With r²SCAN, we obtain for Ca<sub>3</sub>EuH<sub>8</sub> in Cmmm, No. 65 an atomic volume of 14 Å3/atom.